Relaxed structures from a DFT study of interstitial O near the interface of SiO2 on Si3N4

They can include metastable forms and reference structures, such as a clean host or a free molecule. Learned potentials proposed many of the starting structures, and made any amorphous part.

A periodic cell (H11N81O76Si97, charge +1, net moment 1 μB), relaxed in r2SCAN:
265
Lattice="11.3 0 0 0 11.3 0 0.0291 0.0511 25.4063" pbc="T T T"
O 6.319 10.117 0.135
Si 6.882 8.596 0.236
N 1.825 6.446 0.342
Si 3.227 9.712 0.299
O 10.519 10.558 0.303
O 9.001 5.891 0.385
N 10.748 7.837 0.458
Si 9.658 2.229 0.655
O 5.002 5.917 0.798
N 4.205 8.347 0.812
O 11.1 2.934 0.926
N 1.689 9.249 0.869
Si 1.172 2.002 1.044
Si 6.127 4.787 1.067
N 3.786 11.126 1.087
N 8.316 3.064 1.244
Si 3.493 3.809 1.32
Si 5.517 10.886 1.272
Si 10.034 6.588 1.413
N 6.27 1.017 1.598
O 2.566 2.524 1.682
N 5.104 3.495 1.721
N 9.284 0.848 1.823
N 6.644 7.942 1.838
Si 10.643 11.099 1.856
Si 7.783 1.564 2.033
N 11.232 5.492 2.002
Si 1.559 6.116 1.959
N 0.681 0.873 2.211
N 2.745 4.947 2.339
N 7.125 5.251 2.424
Si 5.043 8.394 2.371
Si 1.322 9.176 2.565
Si 5.533 2.136 2.714
Si 8.051 3.855 2.744
N 10.996 9.757 2.85
N 5.22 10.033 2.8
Si 7.415 6.89 2.932
N 9.167 7.059 2.931
H 10.285 9.037 2.923
Si 3.771 11.001 2.882
N 1.502 7.528 3.069
N 7.105 2.518 3.383
Si 11 4.614 3.447
H 3.697 6.816 3.466
N 2.394 10.169 3.508
N 4.322 1.25 3.634
N 9.486 3.871 3.705
N 4.445 7.454 3.697
Si 0.715 1.691 3.821
N 0.889 3.424 3.751
Si 2.404 4.231 3.85
H 9.696 1.54 3.852
N 10.466 1.31 4.459
Si 9.707 6.735 4.563
N 6.879 7.229 4.606
N 2.446 5.66 4.732
N 11.195 5.989 4.655
Si 1.382 6.917 4.716
N 1.96 1.134 4.9
N 3.445 3.51 4.999
Si 3.533 1.846 5.105
Si 1.9 10.704 5.09
H 7.403 2.385 5.189
Si 5.264 7.152 5.174
N 8.555 5.514 5.289
Si 9.05 3.888 5.399
N 0.335 10.392 5.67
Si 10.289 0.296 5.766
N 8.044 2.651 5.948
N 9.284 7.783 5.87
Si 3.317 4.97 5.97
N 4.879 5.64 6.049
Si 7.827 6.836 6
N 1.871 7.704 6.199
N 3.087 10.141 6.232
H 10.927 4.894 6.272
N 8.919 10.683 6.268
H 5.559 10.662 6.438
N 5.095 8.257 6.539
N 10.216 4.238 6.596
N 4.18 1.528 6.687
Si 3.375 8.521 6.78
Si 9.309 9.1 6.914
Si 4.286 11.128 6.98
N 10.75 0.866 7.283
N 2.276 5.177 7.37
N 7.013 6.547 7.447
Si 0.375 10.647 7.372
Si 5.794 5.261 7.472
Si 7.45 2.477 7.551
N 6.06 3.537 7.658
Si 1.834 6.809 7.736
N 7.707 9.162 7.753
Si 7.981 10.903 7.753
N 6.793 0.869 7.923
Si 6.337 8.141 7.878
N 10.765 9.305 7.954
N 1.639 0.226 8.145
Si 4.659 2.547 8.094
N 0.558 3.191 8.241
Si 10.229 3.818 8.255
N 3.183 7.696 8.312
Si 0.529 1.507 8.392
N 8.918 2.734 8.488
Si 1.952 4.085 8.636
N 4.214 10.846 8.706
N 3.242 3.085 8.879
N 4.897 5.541 8.88
N 0.589 6.97 8.934
Si 5.657 0.379 9.25
N 8.891 11.186 9.182
Si 0.237 8.622 9.307
Si 2.592 10.978 9.446
Si 4.295 7.027 9.456
N 5.617 8.157 9.476
Si 9.403 1.488 9.587
N 10.193 4.913 9.557
H 5.261 4.988 9.649
N 5.085 1.869 9.715
N 1.686 9.559 9.869
N 11.093 1.316 9.955
H 9.338 4.903 10.097
N 1.684 4.835 10.167
Si 0.235 5.77 10.203
N 6.481 10.655 10.287
Si 3.556 2.311 10.433
N 2.405 1.006 10.674
Si 8.061 11.196 10.679
N 10.881 8.701 10.887
Si 5.862 9.161 10.857
N 8.433 1.605 10.97
N 3.833 6.525 11.04
H 8.773 7.066 11.05
Si 0.64 0.892 11.377
Si 2.907 5.043 11.362
Si 1.148 9.236 11.471
N 3.648 3.498 11.717
N 11.149 6.271 11.834
Si 9.949 7.562 11.779
O 7.038 8.774 11.939
N 4.451 9.222 11.902
N 8.708 10.789 12.236
Si 3.739 7.687 12.319
N 0.917 10.702 12.269
N 2.009 8.04 12.402
Si 9.078 1.21 12.489
N 10.78 1.643 12.58
O 2.21 5.434 12.786
Si 1.131 6.635 12.944
O 5.547 4.789 12.961
Si 7.433 9.978 13.01
N 6.087 11.115 13.012
Si 4.49 3.569 13.282
N 9.596 8.175 13.337
Si 4.601 10.31 13.305
O 3.234 11.167 13.496
O 5.393 2.282 13.58
H 10.18 8.978 13.556
O 8.034 1.695 13.654
N 4.623 7.126 13.753
Si 1.677 10.775 13.796
Si 6.504 1.198 13.942
Si 5.962 6.018 13.932
O 7.419 6.785 13.879
Si 0.1 1.93 14.131
O 1.164 3.132 14.203
O 0.819 6.9 14.521
Si 8.379 7.96 14.531
O 0.905 0.606 14.606
O 3.571 3.742 14.648
O 1.474 9.455 14.678
N 7.563 9.483 14.655
N 4.835 9.644 14.896
O 10.227 2.193 15.185
Si 4.494 8.02 15.232
O 6.126 5.249 15.359
O 6.399 0.595 15.457
Si 2.201 3.323 15.455
Si 1.505 8.047 15.465
Si 6.291 10.255 15.641
O 3.038 7.701 15.836
O 9.052 7.734 15.977
O 2.319 1.902 16.292
O 5.656 7.559 16.288
O 1.503 4.435 16.459
Si 6.229 6.096 16.733
Si 10.203 1.97 16.784
O 10.384 5.73 16.863
O 0.779 8.217 16.888
O 8.676 1.613 17.101
O 11.283 0.856 17.213
Si 9.214 6.77 17.266
O 6.208 10.084 17.259
Si 1.589 0.861 17.374
Si 0.177 4.667 17.416
O 7.703 6.149 17.409
O 10.659 3.296 17.546
O 1.933 10.547 17.466
O 5.168 5.407 17.709
O 6.832 3.374 17.973
Si 1.19 9.231 18.104
Si 7.739 2.09 18.309
O 4.28 3.01 18.288
Si 5.479 4.065 18.535
O 4.399 0.322 18.624
Si 5.858 10.92 18.613
O 9.621 7.498 18.669
O 6.88 0.843 18.794
O 2.115 1.496 18.775
O 11.073 9.684 18.752
O 0.555 5.12 18.909
Si 3.689 1.712 19.072
O 2.08 8.386 19.195
Si 9.948 8.83 19.548
O 8.659 2.617 19.567
O 9.452 1.381 19.797
O 8.541 9.585 19.78
O 6.01 9.974 19.93
O 5.69 4.607 20.044
O 3.836 6.547 20.198
Si 0.729 4.971 20.506
Si 2.508 7.453 20.471
O 3.911 2.108 20.621
O 1.845 3.817 20.722
Si 7.348 9.881 20.848
O 1.317 6.435 20.946
Si 4.856 5.588 21.037
O 10.58 8.692 21.052
Si 9.026 0.953 21.348
O 10.656 4.537 21.312
O 7.678 0.047 21.51
Si 3.146 3.237 21.488
O 2.92 8.428 21.715
O 10.243 11.29 21.753
O 4.034 4.517 21.945
O 5.842 6.481 21.939
O 7.226 8.723 21.989
O 8.961 2.371 22.12
Si 10.849 9.862 22.163
O 1.125 10.194 22.372
Si 10.051 3.535 22.473
O 2.684 2.443 22.796
Si 6.819 7.39 22.846
O 11.297 2.658 22.999
Si 2.217 9.161 22.956
O 8.114 6.496 23.279
O 10.15 9.324 23.514
Si 1.427 2.911 23.661
O 9.356 4.322 23.72
O 1.466 4.594 23.74
O 1.31 8.093 23.79
O 3.696 6.52 23.99
O 3.242 9.797 24.058
Si 8.344 5.364 24.431
N 6.125 7.761 24.382
Si 2.558 5.479 24.563
H 9.576 1.762 24.703
O 1.529 1.856 24.897
O 6.928 4.766 25.013
Si 4.714 7.148 25.12
Si 9.977 9.218 25.1
O 3.375 4.215 25.179
Si 1.098 7.96 25.378
O 8.462 8.853 25.402

A periodic cell (H11N81O76Si97, charge -1, net moment 1 μB), relaxed in r2SCAN:
265
Lattice="11.3 0 0 0 11.3 0 0.0291 0.0511 25.4063" pbc="T T T"
O 6.306 10.124 0.126
Si 6.87 8.599 0.214
O 9.021 5.858 0.344
N 1.806 6.452 0.34
Si 3.217 9.716 0.295
O 10.504 10.563 0.313
N 10.729 7.844 0.426
Si 9.634 2.239 0.666
O 4.992 5.915 0.791
N 4.19 8.351 0.803
O 11.085 2.933 0.93
N 1.679 9.252 0.867
Si 1.158 2.004 1.039
Si 6.127 4.792 1.071
N 3.782 11.133 1.081
N 8.308 3.083 1.281
Si 3.483 3.816 1.318
Si 5.516 10.896 1.27
Si 10.015 6.59 1.389
N 6.273 1.024 1.611
O 2.557 2.527 1.668
N 5.093 3.501 1.72
N 9.268 0.853 1.816
N 6.63 7.948 1.812
Si 10.626 11.11 1.869
N 11.214 5.491 1.997
Si 1.536 6.117 1.958
Si 7.783 1.582 2.065
N 0.682 0.87 2.205
N 2.728 4.95 2.337
N 7.114 5.271 2.423
Si 5.035 8.4 2.359
Si 1.31 9.178 2.564
Si 5.526 2.145 2.717
Si 8.043 3.881 2.789
N 10.987 9.758 2.849
N 5.213 10.04 2.791
Si 7.399 6.915 2.938
N 9.156 7.092 2.884
H 10.277 9.035 2.922
Si 3.765 11.005 2.876
N 1.485 7.53 3.07
N 7.084 2.534 3.405
Si 10.987 4.605 3.449
H 3.63 6.872 3.465
N 2.389 10.17 3.505
N 4.314 1.254 3.63
N 0.885 3.416 3.742
N 9.495 3.84 3.731
N 4.409 7.475 3.682
Si 0.715 1.683 3.817
Si 2.391 4.232 3.85
H 9.729 1.849 4.077
N 10.472 1.272 4.44
Si 9.663 6.714 4.525
N 11.167 5.99 4.637
N 6.832 7.372 4.573
N 2.42 5.658 4.735
Si 1.349 6.912 4.72
N 1.965 1.132 4.896
N 3.443 3.515 4.994
Si 3.532 1.851 5.103
N 8.448 5.549 5.116
Si 1.9 10.705 5.09
H 7.42 2.452 5.201
Si 5.249 7.202 5.153
Si 9.037 4.012 5.451
N 0.334 10.401 5.669
Si 10.291 0.304 5.776
N 9.273 7.779 5.838
Si 7.793 6.842 5.919
N 8.07 2.703 5.957
Si 3.315 4.98 5.963
N 4.875 5.66 6.023
N 1.86 7.695 6.208
N 3.082 10.137 6.232
N 8.925 10.681 6.273
H 10.867 4.985 6.356
H 5.56 10.671 6.419
N 10.189 4.288 6.645
N 5.074 8.269 6.552
N 4.182 1.529 6.685
Si 3.363 8.517 6.794
Si 9.302 9.081 6.89
Si 4.288 11.126 6.971
N 10.751 0.853 7.306
N 2.288 5.169 7.376
Si 5.8 5.27 7.439
N 7.014 6.552 7.399
Si 0.37 10.637 7.376
Si 7.478 2.485 7.55
N 6.071 3.542 7.652
Si 1.833 6.793 7.744
N 7.706 9.158 7.745
Si 7.992 10.894 7.755
N 6.808 0.868 7.918
Si 6.338 8.134 7.859
N 10.767 9.286 7.949
N 1.645 0.205 8.146
Si 4.681 2.548 8.091
Si 10.265 3.794 8.242
N 0.599 3.157 8.273
N 3.174 7.69 8.325
Si 0.545 1.492 8.411
N 8.94 2.713 8.5
Si 1.967 4.066 8.639
N 4.226 10.841 8.7
N 3.276 3.091 8.887
N 4.913 5.549 8.858
N 0.585 6.953 8.943
Si 5.674 0.371 9.241
N 8.894 11.165 9.19
Si 0.237 8.607 9.307
Si 2.602 10.966 9.444
Si 4.306 7.025 9.452
N 5.628 8.154 9.472
Si 9.419 1.465 9.587
N 10.227 4.86 9.588
H 5.281 4.988 9.619
N 5.107 1.86 9.713
N 1.693 9.548 9.871
N 11.1 1.271 9.972
H 9.386 4.81 10.144
N 1.716 4.839 10.169
Si 0.25 5.745 10.212
N 6.488 10.65 10.291
Si 3.577 2.302 10.429
N 2.423 0.997 10.673
Si 8.07 11.186 10.686
N 10.894 8.688 10.896
Si 5.88 9.152 10.858
N 8.45 1.59 10.975
N 3.866 6.516 11.044
H 8.793 7.045 11.066
Si 0.652 0.879 11.39
Si 2.934 5.036 11.36
Si 1.164 9.223 11.472
N 3.667 3.487 11.716
N 11.171 6.257 11.847
Si 9.969 7.545 11.791
O 7.059 8.766 11.941
N 4.476 9.21 11.915
N 8.726 10.777 12.242
Si 3.763 7.676 12.326
N 0.943 10.688 12.277
N 2.031 8.027 12.4
Si 9.097 1.199 12.492
N 10.796 1.628 12.602
O 2.24 5.424 12.788
Si 1.157 6.621 12.946
O 5.553 4.784 12.968
Si 7.456 9.964 13.023
N 6.112 11.102 13.016
Si 4.503 3.554 13.283
N 9.612 8.159 13.348
Si 4.634 10.293 13.325
O 3.261 11.144 13.511
O 8.051 1.697 13.646
O 5.413 2.269 13.56
H 10.199 8.958 13.57
N 4.642 7.122 13.767
Si 1.702 10.761 13.804
Si 6.527 1.193 13.941
Si 5.975 6.007 13.946
O 7.432 6.776 13.885
Si 0.099 1.913 14.167
O 1.146 3.133 14.241
O 0.85 6.886 14.523
Si 8.397 7.944 14.55
O 0.937 0.597 14.608
O 3.576 3.705 14.643
O 1.491 9.438 14.68
N 7.591 9.474 14.672
N 4.877 9.635 14.922
O 10.222 2.14 15.219
Si 4.528 8.012 15.255
O 6.424 0.598 15.448
O 6.138 5.23 15.362
Si 2.208 3.318 15.476
Si 1.531 8.033 15.472
Si 6.328 10.27 15.676
O 3.064 7.701 15.846
O 9.077 7.693 15.986
O 2.295 1.9 16.316
O 5.679 7.53 16.308
O 1.568 4.483 16.454
Si 10.2 1.953 16.837
Si 6.238 6.05 16.755
O 10.389 5.667 16.853
O 0.795 8.189 16.888
O 11.265 0.791 17.212
O 8.683 1.743 17.209
Si 9.231 6.716 17.276
O 6.269 10.149 17.292
Si 1.565 0.84 17.392
Si 0.232 4.66 17.418
O 7.716 6.122 17.413
O 1.93 10.524 17.466
O 10.844 3.234 17.555
O 5.177 5.363 17.718
O 6.801 3.266 17.953
Si 1.187 9.213 18.108
O 4.219 3.016 18.299
Si 5.509 3.99 18.524
O 4.375 0.304 18.609
Si 7.959 2.134 18.644
Si 5.891 11.013 18.646
O 9.662 7.445 18.669
O 11.062 9.649 18.742
O 2.094 1.462 18.794
O 6.798 0.981 18.906
O 0.592 5.167 18.899
Si 3.677 1.696 19.066
O 2.077 8.374 19.202
O 8.414 3.468 19.51
Si 9.943 8.793 19.547
O 9.126 1.242 19.607
O 8.51 9.489 19.762
O 6.004 9.998 19.929
O 5.653 4.564 20.042
O 3.838 6.543 20.202
Si 0.734 4.977 20.497
Si 2.514 7.447 20.479
O 3.888 2.075 20.627
O 1.833 3.804 20.701
Si 7.339 9.851 20.84
Si 4.844 5.55 21.023
O 1.328 6.43 20.968
O 10.585 8.691 21.051
Si 9.017 0.92 21.158
O 10.668 4.549 21.3
Si 3.128 3.217 21.474
O 7.73 11.263 21.55
O 10.29 11.323 21.625
O 2.923 8.43 21.719
O 4.001 4.503 21.946
O 8.992 2.338 21.97
O 5.819 6.43 21.954
O 7.186 8.679 21.966
Si 10.847 9.91 22.118
Si 10.019 3.508 22.401
O 1.13 10.209 22.354
O 2.65 2.44 22.789
Si 6.794 7.363 22.834
Si 2.208 9.172 22.948
O 11.266 2.664 22.993
O 8.098 6.489 23.276
O 10.15 9.403 23.491
Si 1.392 2.914 23.65
O 9.288 4.276 23.65
O 1.444 4.596 23.744
O 1.301 8.107 23.784
O 3.676 6.523 23.991
O 3.229 9.809 24.055
Si 8.332 5.337 24.404
N 6.104 7.759 24.369
Si 2.539 5.48 24.561
H 9.539 1.797 24.706
O 1.504 1.861 24.889
O 6.916 4.758 25.011
Si 4.7 7.148 25.117
Si 9.965 9.24 25.072
O 3.361 4.222 25.178
Si 1.083 7.968 25.371
O 8.447 8.857 25.354

A periodic cell (H11N81O76Si97, charge -1, net moment 1 μB), relaxed in r2SCAN:
265
Lattice="11.3 0 0 0 11.3 0 0.0291 0.0511 25.4063" pbc="T T T"
O 8.484 8.914 0.162
O 6.33 10.162 0.169
N 1.824 6.49 0.337
Si 6.931 8.651 0.312
Si 3.231 9.761 0.294
O 9.022 5.931 0.37
N 10.754 7.898 0.441
O 10.594 10.642 0.35
Si 9.636 2.273 0.673
O 4.987 5.929 0.842
N 4.209 8.388 0.808
O 11.092 2.959 0.922
N 1.71 9.274 0.888
Si 1.175 2.045 1.041
Si 6.152 4.827 1.087
N 3.791 11.172 1.091
N 8.306 3.118 1.286
Si 3.502 3.856 1.321
Si 5.523 10.933 1.295
Si 10.027 6.651 1.41
N 6.281 1.058 1.631
O 2.574 2.567 1.674
N 5.111 3.531 1.726
N 9.279 0.892 1.828
N 6.65 8.004 1.905
Si 10.652 11.164 1.906
N 11.22 5.527 2
Si 1.544 6.149 1.955
Si 7.79 1.615 2.079
N 0.703 0.922 2.225
N 2.734 4.983 2.34
N 7.13 5.304 2.444
Si 5.049 8.44 2.397
Si 1.319 9.204 2.576
Si 5.532 2.18 2.731
Si 8.052 3.912 2.8
N 5.205 10.081 2.818
N 9.17 7.12 2.92
N 11.002 9.796 2.87
Si 3.759 11.043 2.884
Si 7.412 6.942 2.985
H 10.282 9.085 2.951
N 1.488 7.554 3.079
N 7.092 2.568 3.42
Si 10.995 4.632 3.449
H 3.636 6.898 3.479
N 2.391 10.202 3.514
N 4.312 1.289 3.636
N 0.893 3.445 3.748
N 9.508 3.855 3.733
N 4.408 7.506 3.705
Si 0.724 1.716 3.835
Si 2.401 4.258 3.849
H 9.733 1.856 4.078
N 10.477 1.288 4.451
Si 9.671 6.721 4.552
N 6.836 7.374 4.618
N 2.433 5.681 4.739
N 11.176 5.999 4.651
Si 1.352 6.926 4.723
N 1.964 1.151 4.918
N 3.444 3.532 4.999
Si 3.531 1.869 5.112
N 8.456 5.546 5.135
Si 1.895 10.722 5.098
H 7.417 2.46 5.205
Si 5.248 7.211 5.173
Si 9.044 4.006 5.453
N 0.329 10.407 5.671
Si 10.284 0.307 5.779
Si 7.798 6.831 5.95
N 9.277 7.768 5.872
N 8.069 2.701 5.963
Si 3.313 4.989 5.97
N 4.874 5.665 6.035
N 1.847 7.702 6.217
N 3.072 10.139 6.238
N 8.917 10.678 6.274
H 10.89 4.95 6.362
H 5.552 10.674 6.408
N 10.199 4.263 6.644
N 5.063 8.273 6.57
N 4.179 1.531 6.69
Si 3.35 8.519 6.804
Si 9.293 9.081 6.903
Si 4.283 11.125 6.967
N 10.736 0.846 7.314
N 2.273 5.161 7.375
Si 5.797 5.262 7.447
N 7.01 6.543 7.424
Si 0.359 10.633 7.376
Si 7.47 2.478 7.552
N 6.065 3.533 7.657
Si 1.817 6.786 7.741
N 7.692 9.156 7.752
Si 7.979 10.892 7.754
N 6.794 0.862 7.92
Si 6.326 8.128 7.868
N 10.757 9.285 7.951
Si 4.673 2.543 8.097
N 1.631 0.196 8.152
Si 10.254 3.776 8.243
N 0.587 3.141 8.284
N 3.158 7.678 8.328
Si 0.528 1.479 8.423
N 8.925 2.702 8.513
Si 1.953 4.054 8.637
N 4.214 10.831 8.694
N 3.261 3.077 8.888
N 4.897 5.528 8.858
N 0.57 6.941 8.938
Si 5.658 0.362 9.239
N 8.873 11.16 9.196
Si 0.231 8.597 9.3
Si 4.284 7 9.447
Si 2.592 10.948 9.442
N 5.603 8.134 9.47
Si 9.397 1.457 9.608
N 10.211 4.846 9.581
H 5.258 4.968 9.622
N 5.091 1.849 9.717
N 1.686 9.531 9.871
N 11.082 1.256 9.984
H 9.352 4.838 10.112
N 1.693 4.819 10.167
Si 0.233 5.729 10.204
N 6.459 10.635 10.293
Si 3.553 2.277 10.425
N 2.408 0.968 10.675
Si 8.042 11.164 10.685
Si 5.839 9.134 10.846
N 10.883 8.678 10.882
N 8.425 1.567 10.999
N 3.834 6.481 11.031
H 8.784 7.034 11
Si 0.637 0.843 11.394
Si 2.905 5.002 11.364
Si 1.153 9.199 11.469
N 3.629 3.446 11.72
Si 9.948 7.528 11.75
N 11.144 6.24 11.834
O 7.013 8.727 11.922
N 4.429 9.18 11.897
N 8.683 10.734 12.239
Si 3.729 7.636 12.306
N 0.933 10.656 12.288
N 2.004 7.995 12.394
Si 9.068 1.146 12.511
N 10.765 1.578 12.611
O 2.203 5.393 12.788
O 5.541 4.726 12.874
Si 1.124 6.597 12.946
Si 7.41 9.915 13.006
N 6.063 11.048 13.027
Si 4.502 3.504 13.263
N 9.567 8.146 13.291
Si 4.574 10.243 13.315
H 10.152 8.941 13.528
O 3.225 11.129 13.538
O 5.424 2.231 13.572
O 8.039 1.599 13.706
N 4.613 7.043 13.723
O 7.411 6.72 13.814
Si 1.668 10.714 13.831
Si 5.961 5.945 13.857
Si 6.495 1.117 13.968
Si 0.103 1.859 14.154
O 1.255 2.98 14.161
O 0.806 6.863 14.517
Si 8.367 7.889 14.488
O 0.825 0.494 14.65
O 3.606 3.662 14.649
N 7.532 9.4 14.645
O 1.523 9.383 14.699
N 4.808 9.525 14.884
O 10.287 2.258 15.226
O 6.135 5.116 15.243
Si 4.482 7.894 15.228
Si 2.248 3.183 15.448
O 6.36 0.494 15.472
Si 1.5 7.981 15.501
Si 6.249 10.149 15.635
O 3.03 7.575 15.835
O 9.082 7.645 15.892
O 2.367 1.754 16.274
O 5.641 7.373 16.263
O 1.514 4.269 16.451
Si 6.29 5.914 16.639
O 10.473 5.665 16.746
Si 10.222 1.985 16.819
O 0.764 8.153 16.903
O 8.71 1.553 17.086
O 7.787 5.958 17.221
Si 9.267 6.67 17.175
O 6.095 9.918 17.235
O 11.302 0.889 17.266
Si 1.602 0.791 17.431
Si 0.207 4.617 17.406
O 10.609 3.301 17.646
O 5.358 5.113 17.646
O 1.8 10.476 17.596
O 4.563 2.759 18.245
Si 1.055 9.114 18.216
O 7.182 3.231 18.413
Si 7.919 1.79 18.466
O 9.596 7.376 18.548
O 6.788 0.699 18.625
Si 5.701 3.86 18.595
Si 5.778 10.772 18.589
O 4.315 0.159 18.7
O 2.174 1.527 18.768
O 0.631 5.138 18.866
O 10.968 9.342 18.945
Si 3.758 1.633 19.095
O 2.154 8.32 19.164
O 9.001 1.572 19.639
Si 9.709 8.431 19.848
O 8.555 9.616 19.804
O 5.985 9.901 19.928
O 5.657 4.506 20.051
O 3.933 6.619 20.296
Si 0.803 5.007 20.47
Si 2.562 7.49 20.496
O 3.953 2.138 20.623
O 1.951 3.883 20.683
O 8.717 7.222 20.786
Si 7.347 9.953 20.826
O 1.375 6.454 20.946
Si 4.992 5.61 21.023
Si 8.956 1.058 21.179
O 10.625 8.741 21.234
O 10.731 4.557 21.258
O 7.613 0.163 21.425
Si 3.231 3.306 21.487
O 10.207 0.127 21.6
O 6.209 6.433 21.669
O 2.86 8.537 21.712
Si 7.595 7.29 21.921
O 8.983 2.482 21.971
O 4.138 4.573 21.98
O 7.206 8.883 22.029
Si 10.809 10.028 22.163
Si 10.059 3.61 22.423
O 1.088 10.363 22.448
O 2.693 2.521 22.779
O 11.277 2.735 23.026
Si 2.167 9.275 22.955
O 8.106 6.697 23.379
Si 1.43 2.975 23.648
O 9.298 4.428 23.615
O 10.079 9.596 23.559
O 1.479 4.657 23.724
O 1.285 8.181 23.788
O 3.724 6.555 24.004
O 3.218 9.873 24.062
Si 8.333 5.471 24.407
N 6.127 7.855 24.501
Si 2.571 5.527 24.561
H 9.524 1.849 24.707
O 1.541 1.923 24.889
O 6.932 4.848 25.015
Si 9.995 9.333 25.129
O 3.372 4.255 25.179
Si 4.74 7.155 25.153
Si 1.1 8.009 25.373
